| compound | symmetry | case | method | remark | result |
|---|---|---|---|---|---|
| Al4PAs3 | Pmm2 | neutral phosphorus vacancy defect, 32-atom cell, from the pure elements | LDA | doubtful: it includes the strain energy of another functional's geometry | formation energy 4.4 eV |
| Sr2ZrTiO6(1 0 0) slab | I4/m | 11.2 Å film | SevenNet-l3i5 (machine-learned potential) | - | surface energy 0.9 J/m² |